Simulation summary

HSE06 run on Au₂ZnAl₂ (010) surface (Pmmn), 10.8 Å film finished: calculated band gap = 0.00 eV
HSE06 run on Nb₂WMo₈ (001) surface (C2/m), 20.4 Å film finished: calculated band gap = 0.00 eV
r2SCAN run on AlSiCN (112̄0) surface (P3m1), 6.2 Å film finished: calculated band gap = 2.45 eV
MS1 run on Sn₂Se₃ (Pnma) finished: calculated band gap = 0.52 eV
HSE03 run on MgInSnBi, thin (110)-oriented layer, about 7 Å thick (on the ordered crystal's own axes), with Cd for the outermost In finished: calculated band gap = 0.00 eV
AM05 run on NaReO₄ (101) surface (I4₁/a), 9.8 Å film finished: calculated band gap = 3.86 eV
PBEsol run on Ca₃In₂As₄ (C2/m) finished: calculated band gap = 0.30 eV
PBEsol run on CsRbTlSb (010) surface (Imm2), 9.3 Å film (remark: doubtful: the gap is so narrow that the bands may be crossed or inverted) finished: calculated band gap = 0.09 eV
HISS run on CaTlTeI (R3m), 2D form, 2 layers finished: calculated band gap = 1.23 eV
GW (G0W0@HSE06) run on ordered ZnSe₀.₂Te₀.₈ (I4̄) finished: calculated band gap = 2.67 eV
HISS run on MgRuGa, thin (100)-oriented layer, about 10 Å thick (on the ordered crystal's own axes), with Al for the outermost Ga finished: calculated band gap = 0.00 eV
WC run on InSn₃ (0001) surface (P6₃/mmc), 10.9 Å film finished: calculated band gap = 0.00 eV